Computed values

compound	symmetry	system	functional	net spin on the atom (in its Voronoi cell) [electrons]
4H-SiC	-	W_Si, 4H polytype, charge 0, spin 1, on the quasi-cubic site of Si, about C3v symmetry, nucleus: Si with 4 C at 1.87 to 1.91 Å, 3.03 Å from the atom with the most spin, mean of 3 alike	r2SCAN on HSE06 geometries	0.023
baddeleyite-type HfO2	-	nearest-neighbor V_O–V_O pair, charge +1, spin 1/2, on the O site with 4 Hf at a mean 2.20 Å and the O site with 3 Hf at a mean 2.08 Å, about C1 symmetry, nucleus: Hf with 5 O at 2.03 to 2.23 Å, 3.43 Å from the atom with the most spin	PBEsol on HSE06 geometries	0.202
diamond cubic Si	Fd-3m	Nb on Si's site, charge 0, spin 1/2, about D2d symmetry, nucleus: Si with 4 Si at 2.35 to 2.36 Å, 4.5 Å from the atom with the most spin, mean of 4 alike	PBEsol on HSE06 geometries	0.004
alpha-quartz SiO2	P3221	C on Si's site next to interstitial O, charge +1, spin 1/2, about C1 symmetry, nucleus: Si with 4 O at 1.60 to 1.61 Å, 3.51 Å from the atom with the most spin	r2SCAN on HSE06 geometries	0.000
beta-Si3N4	-	N_i, charge +2, spin 1/2, about Cs symmetry, nucleus: Si with 4 N at 1.67 to 1.74 Å, 1.74 Å from the atom with the most spin	PBEsol on HSE06 geometries	0.002